DFT results

r²SCAN predicts that the (001) facet of YCoAl₂ (Cmcm, No. 63) (10.5 Å film) has a density of electronic states g(E) within roughly 0.2 eV on either side of the Fermi level of 0.608 states/eV per atom. r²SCAN gives ordered Mg₀.₇₅Cd₀.₂₅Te (Pm3̄m, No. 221) a density of 5.378 g/cm3, an average nearest-neighbor distance of 2.994 angstrom, a lattice parameter a of 5.989 angstrom, a mean bond length at the Cd site for 6-fold coordination of 2.994 angstrom and a mean bond length at the Mg site for 6-fold coordination of 2.994 angstrom. r²SCAN predicts that indium substituting for manganese in a sheet of HMnCl₃ (1 in 6) (remark: not the ground state) has an energy of substitution of 1.94 eV. r²SCAN gives the (010) facet of Fe₅PtPdNi₃ (Amm2, No. 38) (7.2 Å film) a magnetization M of 1.79 μ_B/atom. HSE03 predicts that the (112̄0) facet of CoAl (cobalt aluminide) (P3m1, No. 156) (8.0 Å film) has a density of electronic states g(E) within roughly 0.2 eV on either side of the Fermi level of 0.263 states/eV per atom, a spin polarization around the Fermi energy of 17.30 % and a max. atomic spin moment ms of 2.045 μB. GGA-PBEsol predicts that oxygen substituting for fluorine (next to 2 Co) in Ag₂CoAlF₇ (Imma, No. 74) (1 in 28) has a total magnetic moment per cell of 13 μB and a max. atomic spin moment ms of 2.675 μB. LDA gives a neutral Se vacancy in Pb4S2SeTe (Pm) (32-atom cell, from the pure elements) (remark: doubtful: it includes the strain energy of another functional's geometry) a formation enthalpy of 2.40 eV. PET-OMat-S (machine-learned potential) predicts that a neutral missing zinc atom (site 3 of 8) in ordered ZnSe₀.₁₂₅Te₀.₈₇₅ (P3m1, No. 156) (48-atom cell, from the pure elements) has a formation enthalpy of 2.18 eV.